Simulation summary

With PBE0-D3(BJ)//ωB97X-D3(BJ), we obtain for the gas-phase dissociative electron attachment e⁻ + WCl5(NCMe) → WCl4(NCMe) + Cl⁻ (NCMe: acetonitrile) (remark: not checked against measurements) a thermochemical onset at 0 K of -0.93 eV.
Calculations on the reaction ReO<sub>2</sub>F<sub>3</sub>(g) + e⁻ → ReOF<sub>3</sub>(g) + O⁻(g) with B2GP-PLYP-D3(BJ)//ωB97X-D3(BJ) (remark: not checked against measurements) yield a thermochemical onset at 0 K of 4.67 eV.
With CCSD(T)//ωB97X-D3(BJ), we obtain for the reaction PtBr<sub>2</sub>(g) + e⁻ → PtBr(g) + Br⁻(g) (remark: not checked against measurements) a thermochemical onset at 0 K of -0.18 eV.
With PBE0-D3(BJ)//ωB97X-D3(BJ), we obtain for the gas-phase ion-pair formation e⁻ + CFClBr → CFCl⁺ + Br⁻ + e⁻ (remark: not checked against measurements) a thermochemical onset at 0 K of 8.78 eV.
Calculations on the gas-phase dissociative ionization e⁻ + TaCl5(NHMe2) → TaCl5 + HNMe2⁺ + 2 e⁻ with r²SCAN-D4//ωB97X-D3(BJ) (remark: not checked against measurements) yield a thermochemical onset at 0 K of 9.21 eV.
Calculations on the gas-phase dissociative electron attachment e⁻ + PH(tBu) → PH⁻ + tBu with B2GP-PLYP-D3(BJ)//ωB97X-D3(BJ) (remark: not checked against measurements) yield a thermochemical onset at 0 K of 1.63 eV.
Calculations on the electron-induced heterolytic cleavage ZrOCl<sub>2</sub> → ZrOCl⁺ + Cl⁻ in the gas phase with CCSD(T)//ωB97X-D3(BJ) (remark: not checked against measurements) yield a thermochemical onset at 0 K of 8.71 eV.
With CCSD(T)//ωB97X-D3(BJ), we obtain for the reaction CCl<sub>2</sub>BrI(g) + e⁻ → CCl<sub>2</sub>I⁺(g) + Br(g) + 2e⁻ a thermochemical onset at 0 K of 10.04 eV.
With CCSD(T)//ωB97X-D3(BJ), we obtain for the gas-phase ion-pair formation e⁻ + Si(NH2)(OMe)2 → Si(NH2)(OMe)⁺ + OCH3⁻ + e⁻ (remark: not checked against measurements) a thermochemical onset at 0 K of 9.66 eV.
With ωB97M-V//ωB97X-D3(BJ), we obtain for the gas-phase dissociative ionization e⁻ + ZrCl3(Me-amd) → ZrCl3⁺ + Me-amd + 2 e⁻ (Me-amd: N,N'-dimethylacetamidinato) (remark: not checked against measurements) a thermochemical onset at 0 K of 12.61 eV.
Calculations on the gas-phase ion-pair formation e⁻ + nPrNH2 → nPr⁺ (rearranged) + NH2⁻ + e⁻ (parent molecule: propylamine) with B2GP-PLYP-D3(BJ)//ωB97X-D3(BJ) (remark: not checked against measurements) yield a thermochemical onset at 0 K of 10.04 eV.
With B2GP-PLYP-D3(BJ)//ωB97X-D3(BJ), we obtain for the gas-phase dissociative ionization e⁻ + iPrCpH → C5H5 (SMILES [C]1=CC=CC1) + iPr⁺ + 2 e⁻ (parent molecule: 1-isopropylcyclopentadiene) (remark: this method's mean absolute error is over its lab check's limit) a thermochemical onset at 0 K of 11.78 eV.
With ωB97M-V//ωB97X-D3(BJ), we obtain for the reaction CHClBr(g) + e⁻ → CClBr⁺(g) + H(g) + 2e⁻ (remark: not checked against measurements) a thermochemical onset at 0 K of 12.65 eV.
With r²SCAN-D4//ωB97X-D3(BJ), we obtain for the gas-phase dissociative ionization e⁻ + InMe(OtBu) → InMe + OtBu⁺ (rearranged) + 2 e⁻ (remark: not checked against measurements) a thermochemical onset at 0 K of 7.95 eV.
Calculations on the breakup of a free Sc(SH) molecule into atomic scandium and SH⁻ on electron capture with ωB97M-V//ωB97X-D3(BJ) (remark: not checked against measurements; a ground state's spin is unsure; spin-contaminated) yield a thermochemical onset at 0 K of 0.93 eV.
With B2GP-PLYP-D3(BJ)//ωB97X-D3(BJ), we obtain for the gas-phase dissociative ionization e⁻ + ZnMePh → ZnMe⁺ + Ph + 2 e⁻ (remark: not checked against measurements) a thermochemical onset at 0 K of 10.82 eV.
With B2GP-PLYP-D3(BJ)//ωB97X-D3(BJ), we obtain for the gas-phase dissociative electron attachment e⁻ + Ti(SiMe3)Cl3 → Ti(SiMe3)Cl2 + Cl⁻ (remark: not checked against measurements) a thermochemical onset at 0 K of 1.14 eV.
With CCSD(T)//ωB97X-D3(BJ), we obtain for the reaction GeHFCl<sub>2</sub>(g) + e⁻ → GeHCl<sub>2</sub>(g) + F⁻(g) (remark: not checked against measurements) a thermochemical onset at 0 K of 2.03 eV.
Calculations on the reaction Hf(SiH<sub>3</sub>)Cl<sub>3</sub>(g) + e⁻ → Hf(SiH<sub>3</sub>)Cl<sub>2</sub>(g) + Cl⁻(g) with r²SCAN-D4//ωB97X-D3(BJ) (remark: not checked against measurements) yield a thermochemical onset at 0 K of 1.90 eV.
Calculations on the electron-induced heterolytic cleavage MoO<sub>2</sub>ClI → MoO<sub>2</sub>I⁺ + Cl⁻ in the gas phase with PBE0-D3(BJ)//ωB97X-D3(BJ) (remark: not checked against measurements) yield a thermochemical onset at 0 K of 9.68 eV.
Calculations on the gas-phase dissociative ionization e⁻ + AsH2(NEtMe) → AsH(NEtMe) + H⁺ + 2 e⁻ with r²SCAN-D4//ωB97X-D3(BJ) (remark: not checked against measurements) yield a thermochemical onset at 0 K of 16.32 eV.
With ωB97M-V//ωB97X-D3(BJ), we obtain for the F⁻ + HfF<sub>3</sub>·THF channel in gas-phase DEA to the adduct HfF<sub>4</sub>·THF (thf: tetrahydrofuran) (remark: not checked against measurements) a thermochemical onset at 0 K of 3.70 eV.
With B2GP-PLYP-D3(BJ)//ωB97X-D3(BJ), we obtain for the gas-phase dissociative ionization e⁻ + Mo(EtCp)(CO) → Mo(CO) + EtCp⁺ + 2 e⁻ (remark: not checked against measurements; spin-contaminated; a ground state's spin is unsure) a thermochemical onset at 0 K of 12.41 eV.
With CCSD(T)//ωB97X-D3(BJ), we obtain for the gas-phase ion-pair formation e⁻ + iPrNH2 → iPr⁺ + NH2⁻ + e⁻ (parent molecule: isopropylamine) (remark: not checked against measurements) a thermochemical onset at 0 K of 10.29 eV.
With PBE0-D3(BJ)//ωB97X-D3(BJ), we obtain for the gas-phase dissociative electron attachment e⁻ + In(NMe2)3 → In(NMe2)2 + NMe2⁻ (remark: not checked against measurements) a thermochemical onset at 0 K of 1.74 eV.
Calculations on dissociative electron attachment to gas-phase Y(SiH<sub>3</sub>)Cl<sub>2</sub> producing YCl<sub>2</sub>⁻ and SiH<sub>3</sub> with PBE0-D3(BJ)//ωB97X-D3(BJ) (remark: not checked against measurements) yield a thermochemical onset at 0 K of 1.03 eV.
Calculations on the gas-phase dissociative ionization e⁻ + AlMeBr2 → AlBr2⁺ + CH3 + 2 e⁻ with B2GP-PLYP-D3(BJ)//ωB97X-D3(BJ) (remark: not checked against measurements) yield a thermochemical onset at 0 K of 10.94 eV.
Calculations on the gas-phase dissociative ionization e⁻ + SiH2ClBr → SiH2Br⁺ + Cl + 2 e⁻ with PBE0-D3(BJ)//ωB97X-D3(BJ) (remark: not checked against measurements) yield a thermochemical onset at 0 K of 12.44 eV.
Calculations on the gas-phase DI process e⁻ + Pt(CO)<sub>2</sub>(PF<sub>3</sub>) → 2e⁻ + Pt(CO)(PF<sub>3</sub>)⁺ + CO with B2GP-PLYP-D3(BJ)//ωB97X-D3(BJ) (remark: not checked against measurements) yield a thermochemical onset at 0 K of 10.02 eV.
Calculations on the gas-phase ion-pair formation e⁻ + GaMe2I → GaMeI⁺ + CH3⁻ + e⁻ with B2GP-PLYP-D3(BJ)//ωB97X-D3(BJ) (remark: not checked against measurements) yield a thermochemical onset at 0 K of 9.77 eV.
Calculations on the gas-phase reaction e + SiOI → SiO + I⁺ + 2e with ωB97M-V//ωB97X-D3(BJ) (remark: not checked against measurements) yield a thermochemical onset at 0 K of 10.68 eV.
Calculations on the EI fragmentation of gaseous Rh(PF<sub>3</sub>) to Rh⁺ (Rh(PF<sub>3</sub>) + e⁻ → Rh⁺ + PF<sub>3</sub> + 2e⁻) with B2GP-PLYP-D3(BJ)//ωB97X-D3(BJ) (remark: not checked against measurements; an atom's spin-orbit lowering may be too small) yield a thermochemical onset at 0 K of 9.78 eV.